First-principles data

r2SCAN+U run on Cu8FeAl15O32 in C2/m finished: ρ = 4.66 g cm⁻³, decomposition energy ΔEd (compound minus competing phases) = 47 meV per atom
r2SCAN run on Rh4GaSi3 in Pm finished: ρ = 8.49 g cm⁻³, decomposition energy ΔEd (compound minus competing phases) = 45 meV per atom, cohesive energy (E_coh) = 5.60 eV per atom, electronic DOS g(EF) = 0.35 per eV per atom
r2SCAN+rVV10 run on rhombohedral TlBS2 in No. 166 finished: ρ = 5.66 g cm⁻³, decomposition energy ΔEd (compound minus competing phases) = -29 meV per atom, cohesive energy (E_coh) = 4.24 eV per atom
r2SCAN run on trigonal Zr48Be in No. 162, no spin finished: ρ = 6.39 g cm⁻³, cohesive energy (E_coh) = 5.61 eV per atom, electronic DOS g(EF) = 0.84 per eV per atom
r2SCAN run on orthorhombic TiCu3 in No. 59 finished: ρ = 7.86 g cm⁻³, decomposition energy ΔEd (compound minus competing phases) = 7 meV per atom, cohesive energy (E_coh) = 4.19 eV per atom, electronic DOS g(EF) = 0.64 per eV per atom
r2SCAN run on cubic Nb6IrGa in No. 200 finished: ρ = 9.95 g cm⁻³, decomposition energy ΔEd (compound minus competing phases) = 6 meV per atom, cohesive energy (E_coh) = 6.45 eV per atom, electronic DOS g(EF) = 0.84 per eV per atom
r2SCAN run on cubic Dy4CrGa12 in No. 229 finished: ρ = 8.07 g cm⁻³, decomposition energy ΔEd (compound minus competing phases) = 19 meV per atom, electronic DOS g(EF) = 0.31 per eV per atom
r2SCAN+U run on orthorhombic NiGa2O4 in No. 74 finished: ρ = 6.16 g cm⁻³, decomposition energy ΔEd (compound minus competing phases) = 6 meV per atom
r2SCAN run on Pr2MgSi2 in P4/mbm finished: ρ = 4.92 g cm⁻³, decomposition energy ΔEd (compound minus competing phases) = -52 meV per atom, electronic DOS g(EF) = 0.37 per eV per atom
r2SCAN+rVV10 run on Li8BiSb2 in Immm finished: ρ = 4.01 g cm⁻³, decomposition energy ΔEd (compound minus competing phases) = 30 meV per atom, cohesive energy (E_coh) = 2.57 eV per atom, electronic DOS g(EF) = 0.30 per eV per atom
r2SCAN+rVV10 run on InGeSe3 in P-31m finished: ρ = 5.49 g cm⁻³, decomposition energy ΔEd (compound minus competing phases) = -42 meV per atom, cohesive energy (E_coh) = 3.47 eV per atom
r2SCAN run on Ti16C in P-3m1, no spin finished: ρ = 4.55 g cm⁻³, cohesive energy (E_coh) = 4.96 eV per atom, electronic DOS g(EF) = 0.668 per eV per atom
r2SCAN run on tetragonal ReGaGe in No. 107 finished: ρ = 12.61 g cm⁻³, decomposition energy ΔEd (compound minus competing phases) = 38 meV per atom, cohesive energy (E_coh) = 4.73 eV per atom
r2SCAN+rVV10 run on Sc2GaAs in Cmcm finished: ρ = 4.83 g cm⁻³, decomposition energy ΔEd (compound minus competing phases) = 9 meV per atom, cohesive energy (E_coh) = 4.77 eV per atom, electronic DOS g(EF) = 0.43 per eV per atom
r2SCAN+U run on cubic In2V2O7 in No. 227 finished: ρ = 6.18 g cm⁻³, decomposition energy ΔEd (compound minus competing phases) = 69 meV per atom
r2SCAN run on trigonal GeSi3O8 in No. 154 finished: ρ = 3.07 g cm⁻³, decomposition energy ΔEd (compound minus competing phases) = 22 meV per atom, cohesive energy (E_coh) = 6.08 eV per atom
r2SCAN run on orthorhombic Y2TiN in No. 71, no spin finished: ρ = 4.73 g cm⁻³, cohesive energy (E_coh) = 5.37 eV per atom, electronic DOS g(EF) = 0.672 per eV per atom
r2SCAN run on orthorhombic LiAlZrO4 in No. 74 finished: ρ = 4.06 g cm⁻³, decomposition energy ΔEd (compound minus competing phases) = 155 meV per atom, cohesive energy (E_coh) = 6.32 eV per atom
r2SCAN+rVV10 run on tetragonal BaVN2 in No. 129, no spin finished: ρ = 5.99 g cm⁻³, cohesive energy (E_coh) = 5.37 eV per atom
r2SCAN run on tetragonal NdMn4Si2 in No. 136 finished: ρ = 5.92 g cm⁻³, decomposition energy ΔEd (compound minus competing phases) = -16 meV per atom, electronic DOS g(EF) = 0.44 per eV per atom
r2SCAN run on gamma-ZrNiH3 finished: ρ = 6.45 g cm⁻³, decomposition energy ΔEd (compound minus competing phases) = -99 meV per atom, cohesive energy (E_coh) = 3.95 eV per atom, electronic DOS g(EF) = 0.25 per eV per atom
r2SCAN run on rhombohedral Y2ZnAl3 in No. 166 finished: ρ = 4.53 g cm⁻³, decomposition energy ΔEd (compound minus competing phases) = 14 meV per atom, cohesive energy (E_coh) = 3.95 eV per atom, electronic DOS g(EF) = 0.60 per eV per atom
r2SCAN+rVV10 run on monoclinic Ag2CdSnSeS3 in No. 8 finished: ρ = 5.18 g cm⁻³, decomposition energy ΔEd (compound minus competing phases) = 23 meV per atom, cohesive energy (E_coh) = 3.30 eV per atom
r2SCAN+rVV10 run on tetragonal AgGaTe2 in No. 115 finished: ρ = 5.95 g cm⁻³, decomposition energy ΔEd (compound minus competing phases) = 32 meV per atom, cohesive energy (E_coh) = 3.07 eV per atom [expt.: AgGaTe2 (I-42d): cohesive energy 2.81 eV per atom (heat of atomization); AgGaTe2 (chalcopyrite, I-42d): density 6.05 g/cm³ (X-ray)]
r2SCAN run on triclinic Bi5CoFe4O15 in No. 1 finished: ρ = 7.77 g cm⁻³, decomposition energy ΔEd (compound minus competing phases) = 15 meV per atom, cohesive energy (E_coh) = 4.53 eV per atom
r2SCAN run on monoclinic Pd16SnSi15 in No. 8 finished: ρ = 7.72 g cm⁻³, decomposition energy ΔEd (compound minus competing phases) = 18 meV per atom, cohesive energy (E_coh) = 4.83 eV per atom, electronic DOS g(EF) = 0.26 per eV per atom
r2SCAN+rVV10 run on tetragonal CaLa2Sb2 in No. 127 finished: ρ = 5.79 g cm⁻³, decomposition energy ΔEd (compound minus competing phases) = -9 meV per atom, cohesive energy (E_coh) = 4.51 eV per atom, electronic DOS g(EF) = 0.29 per eV per atom
r2SCAN+rVV10 run on rhombohedral PbCN2 in No. 166 finished: ρ = 6.02 g cm⁻³, decomposition energy ΔEd (compound minus competing phases) = 92 meV per atom, cohesive energy (E_coh) = 5.03 eV per atom [expt.: PbCN2 (Pnma): density 6.6 g/cm³ (293 K)]
r2SCAN run on tetragonal Sc4MgPt5 in No. 123 finished: ρ = 11.32 g cm⁻³, decomposition energy ΔEd (compound minus competing phases) = 10 meV per atom, cohesive energy (E_coh) = 5.86 eV per atom, electronic DOS g(EF) = 0.46 per eV per atom
PBEsol run on tetragonal TiPd5Si in No. 123 finished: ρ = 9.83 g cm⁻³, decomposition energy ΔEd (compound minus competing phases) = -6 meV per atom, electronic DOS g(EF) = 0.32 per eV per atom
r2SCAN+rVV10 run on hexagonal LaMg3Ag2 in No. 191 finished: ρ = 5.15 g cm⁻³, decomposition energy ΔEd (compound minus competing phases) = 0 meV per atom, cohesive energy (E_coh) = 2.88 eV per atom, electronic DOS g(EF) = 0.63 per eV per atom
r2SCAN run on cubic Ti16BN15 in No. 229, no spin finished: ρ = 5.35 g cm⁻³, cohesive energy (E_coh) = 6.64 eV per atom, electronic DOS g(EF) = 0.416 per eV per atom